First-principles data

PBEsol run on (11-20)-oriented NbTa₂VC₄ surface (R3m), 6.2 Å film finished: E_vac − E_F = 4.2 eV
TM run on Hf2VPtN (P4/mmm) finished: DOS within ~0.4 eV of E_F = 0.715 states/eV per atom
vdW-DF3-opt1 run on Al₅RhRu₄, slab cut parallel to the (110) plane, about 9 Å thick ({310} on the underlying cubic axes), with In for the outermost Al finished: E_vac − E_F = 4.3 eV
r2SCAN+SOC run on NbTi₃C₂N₂ (Pm), neutral Nb on the Ti site (Nb_Ti) (site 2 of 4), 32-atom cell finished: DOS within ~0.4 eV of E_F = 0.346 states/eV per atom
OFR2 run on hexagonal YGaO3 (P63cm), P substituting for O (site 3 of 4), 1 in 18 (remark: doubtful: it includes the strain energy of another functional's geometry) finished: substitution energy E_sub = 7.1 eV
PBEsol+D3(BJ) run on Al5Ga3Sb4As4 (Cm) (remark: doubtful: it includes the strain energy of another functional's geometry) finished: enthalpy of formation = 0.0 eV per atom
r2SCAN+rVV10 run on MnV₂Br₆ (C2/m), two-dimensional crystal, 1 layer (remark: not the ground state) finished: energy of cleavage = 0.2 J m⁻²
GW (G0W0@r2SCAN) run on BiMg₂PO₆ (Cmcm) finished: calculated maximum bandgap in the neighbourhood of the Fermi energy = 5.573 eV, calculated HOMO-LUMO gap = 5.573 eV
SevenNet-l3i5+D3(BJ) (machine-learned potential) run on HgAg₂GeS₂Se₂ (C2), neutral S on the Se site (S_Se), 32-atom cell, from the pure elements finished: ΔE_f = -0.2 eV
PBEsol+SOC run on AlLa₂Si (Amm2) finished: lowest zone-center optical phonon frequency (negative if imaginary) = 89.36 cm⁻¹
r²SCAN run on In3Bi3Se8 (R-3m), Si substituting for Bi, 1 in 6 finished: DOS within ~0.4 eV of E_F = 0.213 states/eV per atom
v2-sregTM run on VMo₃Te₈ (Pmm2), Sb-on-Te substitution (Sb_Te) (site 2 of 4), 1 in 16 finished: DOS within ~0.4 eV of E_F = 0.519 states/eV per atom, spin polarization ratio near the Fermi energy = -9.31 %, net magnetic moment of the simulation cell (spin only) = 1.323 μB, largest atomic spin magnetic moment = 0.836 μB
PBEsol run on rubidium hexafluoridobromate(V) (RbBrF₆) (R-3m), (11-20) face, 11.7 Å film finished: VBM depth below vacuum = 8.4 eV
HSEsol run on (100)-oriented CuNi surface (Pnma), 10.5 Å film (remark: doubtful: it includes the strain energy of another functional's geometry) finished: surface energy = 1.4 J m⁻²
PBEsol+D3 run on Ba2AuSb, (110) film, about 12 Å thick (on the ordered crystal's own axes), with Bi for the outermost Sb finished: VBM depth below vacuum = 3.1 eV
PBEsol run on SnInMg₁₄ (P4/mmm), Ga-on-Mg substitution (Ga_Mg) (site 2 of 5), 1 in 28 finished: DOS within ~0.4 eV of E_F = 0.404 states/eV per atom